Simulation summary

Formula  Space group  Case  measured  Method  Remark  Result
AlGaInBSb4  Cm, No. 8  (010)-oriented surface, 4.3 Å thick  -  r²SCAN  doubtful: it includes the strain energy of another functional's geometry  surface energy 0.34 J/m2
potassium gallium fluoride KGaF4  I-4m2, No. 119  In atom occupying a Ga lattice site, 1 out of 5  -  r2SCAN+D3(BJ)  doubtful: it includes the strain energy of another functional's geometry  substitution energy 0.88 eV
β-Si3N4  P6_3/m, No. 176  O atom occupying a N lattice site (site 1 of 2), dopant: O, 12.5%  undoped Si3N4 (amorphous): band gap 5.0 eV (approximate value)  PBEsol  -  calculated widest gap near the Fermi level 3.716 eV; calculated gap between filled and empty levels 0.000 eV
Sn  Fm-3m, No. 225  (111)-oriented surface, 8.2 Å thick  Sn (I41/amd): mean surface energy 0.673 J/m² (at melting point, in vacuum, zero creep)  r²SCAN  -  surface energy 0.28 J/m2
AlGaIn4As5P  Cm, No. 8  -  -  PBE  -  volume 27.0 Å³/atom
titanium niobium nitride Ti5NbN6  C2/m, No. 12  -  -  rev-vdW-DF2  doubtful: it includes the strain energy of another functional's geometry  formation energy -1.85 eV/atom
manganese nickel telluride MnNiTe2  P-3m1, No. 164  (10-10)-oriented surface, 10.5 Å thick  -  PBE  -  mean distance to the nearest neighbour 2.655 Å; distance between the film's outermost nuclei 9.435 Å; shortest distance between two atoms 2.595 Å
GeO2  P6322  -  -  PBEsol  -  highest zone-centre vibration of the computed cell 1033 cm⁻¹
lithium gallium oxide LiGaO2  P4_12_12, No. 92  (001)-oriented surface, 6.4 Å thick  -  HSE06@PBE  -  electron affinity 3.35 eV
TiTaSi2  Immm  (100) surface, 3.6 Å film  -  WC  -  work function 3.71 eV
Mn-Fe-Co compound Mn2FeCo5  C2/m, No. 12  -  -  PBE  -  calculated band gap 0.00 eV
NaNCO  R3m, No. 160  (11-20)-oriented surface, 3.5 Å thick  -  PBE  -  electron affinity 1.53 eV
yttrium scandium aluminum oxide Y2ScAlO6  -  thin film exposing the (11-20) face, thickness ~8 Å, Se replacing the outermost O atoms  -  optB88-vdW  -  electron affinity 4.55 eV
L11 NiCu  R-3m  (10-10) surface, 5.7 Å film  -  PW91  doubtful  work function 4.67 eV
GeHf5N8  I-4  neutral N vacancy (next to 1 Ge and 2 Hf), 28-atom cell  -  PBE  -  mean outward shift of the defect site's first shell of neighbours -0.088 Å; largest shift of a host atom 0.225 Å
lead cadmium telluride PbCdTe2  R-3m, No. 166  -  -  PET-MAD-S 1.6 (machine-learned potential)  -  formation energy -0.47 eV/atom